DFT results

amorphous Ga-Zn-O with Ga:Zn = 2:1, O vacancy (charge +1; the missing O was bonded to 2 Ga and 1 Zn; nearest metals Ga at 1.5 Å, Zn at 2.3 Å, Ga at 2.4 Å, Ga at 3.0 Å and Ga at 3.1 Å) by LAK on r2SCAN geometries (remark: not checked against measurements; a learned potential made the glass; this form is never the stable one in HSE06) → root-mean-square width of the entire electron spin resonance spectrum arising from indium, gallium and hydrogen hyperfine interactions 130.0 mT, square root of the second central moment of the full EPR spectrum due to In, Ga and H hyperfine interactions without the nucleus contributing most 3.1 mT, unpaired-spin participation ratio relative to the cell size (about 170 atoms) 0.030
AlZr in Cmcm, no. 63, off-stoichiometric, +0.2 at.% Zr by r2SCAN + transition-state theory with r2SCAN vibrations (remark: this method missed its lab check on diffusion in compounds; a lower path may exist) → Arrhenius activation energy of the c-axis mass-transport diffusion coefficient of Zr (not the tracer coefficient) at 300 °C 2.11 eV, base-10 logarithm of the net-transport diffusion coefficient of zirconium along [001], as distinct from its tracer value, in cm²/s at 100 °C -34.2, base-10 logarithm of the net-transport diffusion coefficient of zirconium along [001], as distinct from its tracer value, in cm²/s at 300 °C -24.3, base-10 logarithm of the net-transport diffusion coefficient of zirconium along [001], as distinct from its tracer value, in cm²/s at 400 °C -21.5, Arrhenius pre-exponential term for net Zr transport diffusivity along [001], not tracer diffusivity 2e-06 cm²/s, Va of D_Zr parallel to the c-axis (net-transport diffusivity, not tracer) 0.50 atomic volumes
gaseous Ga(NMe3), name: (trimethylamine)gallium by ωB97M-V without VV10//ωB97X-D3(BJ) (remark: not checked against measurements) → rotationally averaged electronic polarisability in the static limit 17.5 Å³
amorphous phase of In-Ga-Zn-O with 2:1:1 cation stoichiometry, O atom (bonded to 2 In and 2 Zn; 3.27 Å from the defect) at an O vacancy holding one H (charge -1; as H on metal; the missing O was bonded to 3 In and 1 Zn; nearest metals Zn at 1.9 Å, In at 2.2 Å, In at 2.2 Å, In at 2.8 Å and Zn at 3.5 Å) by LAK on r2SCAN geometries (remark: such values missed their lab check; a learned potential made the glass; it may ionize in a larger cell; metals trap two of the electrons, and in HSE06 such forms are almost never as stable as charge +1) → NQCC C_Q for ¹⁷O -2.03 MHz
gas-phase reaction Ge(CH2SiMe3)Cl3 → GeCl3 + CH2SiMe3 by r2SCAN-D4//PBE0-D3(BJ) → reaction enthalpy for bond cleavage at 298 K 304.0 kJ mol⁻¹
a-InGaZnO4 cooled at a rate of 270 × 10¹² K/s, O atom (bonded to 3 In at 2.07 to 2.10 Å), melt-quench model no. 5, without defects by LAK on r2SCAN geometries (remark: such values missed their lab check; a learned potential made the glass) → NQCC C_Q for ¹⁷O 4.45 MHz
the aqueous cleavage of the Ge-Si bond of GeHF2-SiH3 (a cluster model of SiGe) by OH⁻, 3 further explicit waters, etchant at 1 mol/L, associative path by B3LYP-D4/C-PCM (remark: this method missed its lab check; rough, as its top isn't a saddle; ωB97M-V's barriers for Ge and SiGe are far above those from measured etch rates) → free energy rise between the two structures that determine the ωB97M-V barrier (25 °C) 146.7 kJ mol⁻¹
adsorbed Al(CH3)BrCl on Al/Sc-terminated Al3Sc(111) by RPBE//rev-vdW-DF2 (remark: the same calculation in rev-vdW-DF2 missed its lab check on binding energies; some starts fell apart, so it may be short-lived) → harmonic free energy of adsorption at 10 Pa and 200 °C 0.41 eV, harmonic free energy of adsorption at 10 Pa and 300 °C 0.68 eV, harmonic free energy of adsorption at 10 Pa and 400 °C 0.93 eV
asymmetric (1 0 0)/(3 -2 6) GB with 77° misorientation in MnP-type NiSi by r²SCAN (remark: not checked against measurements) → EGB 1.21 J/m²
Ti adatom on a free-standing 1H-WS2 monolayer with a nearest-neighbour S divacancy in the top layer by r2SCAN+rVV10 (remark: this method missed its lab check) → adsorption energy at the most stable site, relative to the isolated atom (positive = bound) 4.99 eV, ETS (through-sheet penetration, free atom = 0) -0.98 eV, adsorption energy at the most stable site relative to bulk Ti, negative if more stable than the bulk -0.12 eV, ΔETS for passing through the sheet (ref. bulk Ti) 3.89 eV, energy at the most stable site relative to an adatom on the pristine sheet -3.12 eV, energy relative to an adatom on the pristine sheet at the transition state for passing through 0.89 eV
Si(100)-(2×1) with the dangling bond of every dimer atom saturated by one Cl, C atom (in C7H6O; bonded to H and 2 C; one of 5 alike) of reacted benzaldehyde (inserted into a surface Si-Si bond), surface coverage 0.85 nm⁻² by PBEsol ΔSCF on r2SCAN+rVV10 geometries (remark: not checked against measurements; other products may be lower) → core-level C 1s binding-energy shift (relative to C bonded to H and 2 C in gaseous benzaldehyde, 1.38 and 1.39 Å from its heavy neighbours) -1.37 eV
bare (100) facet of CaO, top Ca atom (originally bonded to 5 O) carrying 1 Me2amd (the surface has 1 H on its O atoms; Me2amd = N,N'-dimethylacetamidinate), 1.37 nm² surface cell by r2SCAN+rVV10 → QTAIM charge of the Ca atom 1.55 e, total Bader charge of the ligands -0.84 e, Δz of the Ca atom (positive outward) 0.11 Å, minimum Ca-surface bond length 2.31 Å, Nb(Ca–surface), remaining 5
monoclinic gallium sesquioxide, Rh_{Ga} defect, charge 0, on the Ga site with 6 O at 1.94 to 2.07 Å, atom: O with 3 Ga at 1.87 to 2.08 Å and 1 Rh at 2.02 Å, 2.0 Å from the defect by r²SCAN → ground-state Bader charge of O -1.20 e, defect-induced change in the Bader charge on oxygen 0.11 e
gas-phase reaction Zn(CH2Ph)Cl → ZnCl + CH2Ph by a collision-limit estimate on PBE0-D3(BJ) (remark: not checked against measurements) → log10 of an upper bound on the high-pressure rate constant in s⁻¹ at 200 °C -8.5, log10 of an upper bound on the high-pressure rate constant in s⁻¹ at 300 °C -3.8, log10 of an upper bound on the high-pressure rate constant in s⁻¹ at 400 °C -0.5
the gas-phase dissociation BHBr2 → BBr2 + H by r2SCAN-D4//ωB97X-D3(BJ) (remark: not checked against measurements) → bond cleavage energy at 0 K 4.16 eV
freestanding (011)-oriented Hf0.5Zr0.5O2 thin film 12 cation layers thick, cut from the ferroelectric orthorhombic Pca2_1 phase, c as the polar axis, Hf layers alternating with Zr layers, 37 Å² surface cell with 3 H2O added to each side and 1 H⁺ removed from the positive side and placed on the negative side by one-shot HSE06 on r2SCAN+rVV10 orbitals and geometries (remark: not checked against measurements) → γ_surf (mean of both faces, relative to the crystal and free H2O at 0 K) -0.07 J/m², energy with respect to the bulk monoclinic (P21/c) phase and isolated H2O at 0 K 53.2 meV per cation, bulk energy difference ΔE, parent phase minus monoclinic (P21/c) phase 66.1 meV per cation
F atom loss from gaseous WF6 to form WF5 by CCSD(T)//ωB97X-D3(BJ) (remark: not checked against measurements; some of this molecule's thresholds have a large triples correction) → bond cleavage energy at 0 K 5.01 eV
[WF6]⁻ in aqueous solution, octahedral coordination, spin doublet by ωB97M-V/SMD//B3LYP-D4 with no outer waters → WBI_min(W–F) 0.66, max. WBI(W–F) 0.70
product complex of the vapor-phase ligand redistribution Al(CH3)3 + BH3 → AlH(CH3)2 + BH2CH3, multiplicity = 1 by PW6B95-D3(BJ)//ωB97X-D3(BJ) (remark: not checked against measurements) → H − H(separated reactants) at 298 K -165.6 kJ mol⁻¹
one Cs atom on suspended single-layer 1H-MoSe2 with two vertically aligned Se vacancies, one per face, adsorption site, 79-atom periodic sheet by HSE06+rVV10 on r2SCAN+rVV10 geometries → energy of the highest occupied state referenced to the atom-side vacuum level -4.55 eV, E_LUMO − E_vac (atom side) -3.39 eV
the aqueous reaction H2O + SiHCl(SiH3)2 → HCl + SiH(OH)(SiH3)2, undissociated molecules at 1 mol/L in pure water, no explicit solvent by LC-ωPBE-D3(BJ)/SMD//B3LYP-D4 (remark: checked against only a few measurements) → Gibbs free energy change for the reaction at 25 °C 17.7 kJ mol⁻¹
bilayer heterostructure of H-WSTe atop WSe2 (stacking sequence AbA CaC, Te-W-S with Te at the interface), sites labeled bottom to top, uppercase for anions and lowercase for cations, strained to the same lattice parameter by optB86b-vdW (remark: not checked against measurements; sensitive to the choice of valence shells) → energy relative to AbA BcB stacking -7.71 meV per unit cell, spacing of the atomic planes bounding the van der Waals gap 3.367 Å
clean Cu(111), surface Cu atom (bonded to 9 Cu, and to Si of the adsorbate; 0.1 Å above the adsorbate-free surface's top heavy atom) beside reacted Si2Cl6 (split into Cl5Si2 (on Cu) and Cl (on Cu)), surface coverage 1.14 nm⁻² by r2SCAN+rVV10 (remark: other products may be lower) → shortest Cu–Cu bond length 2.49 Å, longest Cu–Cu bond 2.57 Å, surface–adsorbate Cu–Si bond length 2.74 Å
H2O/2OH defect from one additional water molecule in amorphous In-Ga-Zn-O (cation composition 2:1:2), at a site beside a void where it rests at charge 0 as two hydroxyls, with O bonded to In at 2.11 Å, In at 2.22 Å, and O bonded to Ga at 1.85 Å, In at 2.16 Å, Fermi level at the conduction band minimum, against water vapour by HISS (remark: a learned potential made the glass; not checked against measurements, and a related check on crystals missed; without dispersion; one site in one model) → formation energy at charge 0 -1.11 eV
removal of one neutral fluorine atom from MoF3(NH2)⁺ in vacuum to leave MoF2(NH2)⁺ by ωB97M-V//ωB97X-D3(BJ) (remark: not checked against measurements) → ΔE of dissociation at 0 K 4.76 eV
a Si dangling bond (backed by two O and one Si) near the interface of SiO2 on Si(001) (model 2), 0.9 Å into the amorphous SiO2 from interface 1, total charge 0, reaction: Si• + H2 → Si-H + H by r2SCAN+rVV10 (remark: one path at one site in one model; the same calculation in HSE06 missed its lab check) → ΔE‡ (forward) 0.87 eV
CH3CH(CH3)CH2CH(CH3)CH3/Ru(10-11) by rev-vdW-DF2 (remark: this method missed its lab check on binding energies) → harmonic free energy of adsorption at 10 Pa and 200 °C 0.43 eV, harmonic free energy of adsorption at 10 Pa and 300 °C 0.68 eV, harmonic free energy of adsorption at 10 Pa and 400 °C 0.94 eV
gas-phase reaction Ti(OMe)3(OtBu) → Ti(OMe)2(OtBu) + OMe by r2SCAN-D4//PBE0-D3(BJ) (remark: not checked against measurements) → reaction enthalpy for bond cleavage at 298 K 394.3 kJ mol⁻¹
clean W(110), reaction HfCl4 → HfCl3* + Cl* at a full inhibitor layer of methanesulfonic acid (bound by MeSO3H → CH3SO3* + ½ H2; 6.1 per nm²), less one molecule per cell,, 1.48 nm² supercell by optB88-vdW//r2SCAN+rVV10 (remark: not checked against measurements; the inhibitors move aside, over an unknown barrier) → reaction energy before product desorption, relative to the separated reactants -1.36 eV
amorphous SiO2 with 4.1 OH per nm², reaction O-H* + Hf(OtBu)4 → O-Hf(OtBu)3* + tBuOH (Hf(OtBu)4 = tetrakis(tert-butoxo)hafnium) at a full inhibitor layer of butylphosphonic acid (bound by BuPO3H2 + OH* → PC4H10O3* + H2O; 3.4 per nm²), less one molecule per cell,, 1.45 nm² cell by ωB97M-V//r2SCAN+rVV10 (remark: not checked against measurements; one patch of a glass that a learned potential made; the separated products may be too high; the slab has a lower form) → ΔE, separated reactants → separated products -0.13 eV
α-quartz germanium(IV) oxide in P3_121, no. 152, C_{Ge} defect by HSE06 (remark: this charge state isn't settled) → nearest-neighbour distance dNN of C (neighbour: O), charge +1 1.27 Å, off-center displacement of C (charge state +1) 0.70 Å, nearest-neighbour distance dNN of C (neighbour: O), charge 0 1.38 Å, off-center displacement of C (charge state 0) 0.12 Å
amorphous In-Ga-Zn oxide (In:Ga:Zn = 2:2:1), O atom (bonded to 1 Ga and 2 Zn; 3.09 Å from the defect) at interstitial H (charge -1; as H on metal; nearest metals Zn at 1.6 Å, In at 1.9 Å, In at 3.0 Å, Zn at 3.3 Å and Zn at 3.3 Å) by HSE06 on r2SCAN geometries (remark: such values missed their lab check; a learned potential made the glass; usually not the lowest form at this charge; includes a lasting rearrangement of the glass) → NQCC C_Q for ¹⁷O 3.89 MHz